## YHfGe (yttrium hafnium germanide) (P4/nmm), neutral Y monovacancy, 24-atom cell
r2SCAN+SOC results
density of states N(E) averaged over approximately E_F ± 0.4 eV: 0.752 states/eV per atom

## intermetallic Mg₂ScZn (F4̄3m), neutral Zn monovacancy, 32-atom cell
LDA results
density of states N(E) averaged over approximately E_F ± 0.4 eV: 0.505 states/eV per atom